DFT results

formula, symmetry, case, functional, result, observed
ordered Y2Ga0.5In0.5N3, #12, -, evGW0@r2SCAN, calculated direct band gap 2.242 eV, -
Ni5Y2Si2, #123, -, hybrid DFT (HSE06), elastic modulus C33 178.0 GPa; elastic modulus C44 75.65 GPa; νH 0.324; aggregate compressional wave velocity VP 5.468 km/s; aggregate shear-wave velocity VS 2.791 km/s; elastic Debye temperature θD 381.6 K, -
Nb2RuIrO8, Imm2, +1% biaxial strain in the (001) plane, TM, D(E) averaged from about 0.4 eV below to about 0.4 eV above EF 0.223 states/eV per atom; spin polarization ratio near the Fermi energy -30.62 %; largest atomic spin magnetic moment 0.650 μ_B; energy difference ΔE with respect to the unstrained lattice 2.390 meV atom⁻¹; half-trace of the in-plane stress tensor (compression negative) 3.692 GPa, -
Mn2P, #140, -, mTASK, D(E) averaged from about 0.2 eV below to about 0.2 eV above EF 0.967 states/eV per atom, -
Ni7W, #225, +2.4% [111] uniaxial strain, OFR2, D(E) averaged from about 0.2 eV below to about 0.2 eV above EF 0.982 states/eV per atom; spin polarization ratio near the Fermi energy -35.29 %, -
NiNbSi3, #65, -, DFT (r2SCAN), atomic volume 14.2 A^3/atom, -
MnFeSi2, P4/mmm, -, DFT (r2SCAN), elastic modulus C13 180.9 GPa; elastic modulus C33 437.4 GPa; elastic modulus C44 141.8 GPa; νH 0.281; aggregate compressional wave velocity VP 8.164 km/s; aggregate shear-wave velocity VS 4.503 km/s, -
PtCu, Pm-3m, -, rSCAN, atomic volume 13.4 A^3/atom, -
ordered HgS0.25Se0.25Te0.5, #1, -, WC, calculated band gap 0.00 eV, -
AlCu2BSe4, #82, -, PBEsol+D3, directionally averaged hole effective mass (harmonic mean) 0.407 m0, -
Al3Au2PtZr2Hf, #38, -, optB88-vdW, atomic volume 18.3 A^3/atom, -
Ni3Mn, #139, -, DFT-PBEsol, net spin moment 1.11 μB/atom, "Ni3Mn (Cu3Au type (L1_2), Pm-3m): saturation moment per atom 1.02 μB"